Crystal; Space group; Case; Theory; Surface formation energy [J/m²]
Sc3Bi2Se; P63/mmc; (10-10) surface; r2SCAN+rVV10; 0.92